First-principles data

We ran PBEsol on HSE06 geometries on the Hᵢ–Si_{N} center in β-Si₃N₄ (charge -1, spin 1/2, on the N site with 3 Si at a mean 1.74 Å, about C1 symmetry, nucleus: N with 3 Si at 1.72 to 1.77 Å, 3.63 Å from the atom with the most spin) (remark: this charge is never the stable one) and found that its isotropic ¹⁴N hyperfine coupling a is 11.0 MHz, its axial ¹⁴N hyperfine coupling b (A∥ = a + 2b) is 1.24 MHz, its quadrupole coupling eQVzz/h of ¹⁴N is -2.06 MHz and its net spin on the atom (in its Voronoi cell) is 0.031 electrons.

We ran HSE06 hybrid DFT on Cu on Ga's site in wurtzite GaN (space group P63mc) (charge +1, spin 3/2, about C3v symmetry, nucleus: N with 1 Cu at 1.96 Å and 3 Ga at 1.97 to 1.98 Å, 1.96 Å from the atom with the most spin, mean of 3 alike) and found that its isotropic ¹⁴N hyperfine coupling a is 9.31 MHz, its axial ¹⁴N hyperfine coupling b (A∥ = a + 2b) is 5.58 MHz, its quadrupole coupling eQVzz/h of ¹⁴N is 2.02 MHz, its field-gradient asymmetry η is 0.00, its net spin on the atom (in its Voronoi cell) is 0.431 electrons and its net s spin on the atom (in its PAW sphere) is 0.015 electrons.

We ran HSE06 hybrid DFT on Ge_{N} in AlN (charge +1, spin 1, about Cs symmetry, nucleus: N with 4 Al at 1.87 to 1.91 Å, 3.14 Å from the atom with the most spin, mean of 2 alike) and found that its isotropic ¹⁴N hyperfine coupling a is 6.58 MHz, its axial ¹⁴N hyperfine coupling b (A∥ = a + 2b) is 2.07 MHz, its quadrupole coupling eQVzz/h of ¹⁴N is 0.30 MHz, its field-gradient asymmetry η is 0.53, its net spin on the atom (in its Voronoi cell) is 0.077 electrons and its net s spin on the atom (in its PAW sphere) is 0.005 electrons.

We ran HSE06 hybrid DFT on Hᵢ in Si₂N₂O (space group Cmc2₁) (charge 0, spin 1/2, about Cs symmetry, nucleus: N with 3 Si at 1.72 to 1.73 Å, 2.92 Å from the atom with the most spin, mean of 2 alike) (remark: this charge is never the stable one) and found that its isotropic ¹⁴N hyperfine coupling a is 0.37 MHz, its axial ¹⁴N hyperfine coupling b (A∥ = a + 2b) is 0.49 MHz, its quadrupole coupling eQVzz/h of ¹⁴N is -2.25 MHz, its field-gradient asymmetry η is 0.06, its net spin on the atom (in its Voronoi cell) is 0.006 electrons and its net p spin on the atom (in its PAW sphere) is 0.004 electrons.